First-principles data

According to rev-vdW-DF2//r2SCAN+rVV10, the reaction Al(acac)3* → Al(acac)3(g) at the added Al atom (originally bonded to 5 F) on defective α-AlF3(01-12) surface with one AlF3 added as an ad-unit (1.92 nm² cell) (remark: not checked against measurements; a state may be metastable; crowded by its periodic images) has a desorption energy of the etch product of 3.12 eV. At the HSE06-D3(BJ)//r2SCAN+rVV10 level, the reaction Hf(Me2amd)3* + F* → Hf vacancy + HfF(Me2amd)3(g) (Me2amd = N,N'-dimethylacetamidinate) at a top Hf atom (originally bonded to 5 F and 1 O) on F-covered amorphous HfO2 (6.7 F atoms/nm²) (1.19 nm² cell) (remark: not checked against measurements; a state may be metastable; crowded by its periodic images; one patch of a glass that a learned potential made; the surface is metastable, as it has a lower form) shows a desorption energy of the etch product of 5.13 eV. According to HSE06-D3(BJ)//r2SCAN+rVV10, the reaction InCl3(PMe3)* + 3 H* (on O) → In vacancy holding 3 H + InCl3(PMe3)(g) at a top In atom (originally bonded to 5 O) on bare bixbyite In2O3(111) surface (1.78 nm² cell) (remark: not checked against measurements; a state may be metastable; the last uptake includes an O atom's return to its site) has a desorption energy of the etch product of 2.71 eV. At the RPBE//r2SCAN+rVV10 level, the reaction Al(hfac)3* + 3 H* (on O) → Al vacancy holding 3 H + Al(hfac)3(g) at a top Al atom (originally bonded to 3 O) on unmodified α-Al2O3(0001) surface (1.37 nm² cell) (remark: not checked against measurements; a state may be metastable; crowded by its periodic images) shows a desorption energy of the etch product of 0.66 eV. At the HSE06-D3(BJ)//r2SCAN+rVV10 level, the reaction Hf(hfac)2* + 2 F* → HfF2(hfac)2(g) at the added Hf atom (originally bonded to 6 F) on HfF4(100) surface with one added formula unit of HfF4 (1.52 nm² cell) (remark: not checked against measurements) shows a desorption energy of the etch product of 2.40 eV.